Simulation summary

| Formula | System | Theory | Remark | Result |
|---|---|---|---|---|
| isolated slab with 3 metal-atom layers built from bulk P21/c HfO2 in the (-111) orientation | surface loading of 4 H2O for every 44 Å² of each face | r2SCAN+rVV10 | not checked against measurements; some molecules are loosely bound and turn easily; sensitive to the arrangement of H | effective coordination number in cation layer 1 (counted from the face with the higher vacuum level) 6.7; effective coordination number in cation layer 2 (counted from the face with the higher vacuum level) 6.8; effective coordination number in cation layer 3 (counted from the face with the higher vacuum level) 6.7 |
| isolated slab with 6 metal-atom layers built from bulk P21/c Hf0.5Zr0.5O2 in the (010) orientation | Hf/Zr in alternate layers, double-sided adsorption, 2 HCl per side, cell area 27 Å² | r2SCAN+rVV10 | not checked against measurements | effective coordination number in cation layer 1 (counted from the surface, mean of both faces) 6.8; effective coordination number in cation layer 2 (counted from the surface, mean of both faces) 6.8; effective coordination number in cation layer 3 (counted from the surface, mean of both faces) 6.7 |
| a free-standing (112) film of 8 cation layers cut from tetragonal (P42/nmc) ZrO2 | indexed on a 3.6 × 3.6 × 5.2 Å cell, with 3 × (O added as a peroxide) on each face per 37 Å² cell | r2SCAN+rVV10 | not checked against measurements | effective coordination number in cation layer 1 (counted from the surface, mean of both faces) 7.1; effective coordination number in cation layer 2 (counted from the surface, mean of both faces) 6.4; effective coordination number in cation layer 3 (counted from the surface, mean of both faces) 7.3; effective coordination number in cation layer 4 (counted from the surface, mean of both faces) 6.4 |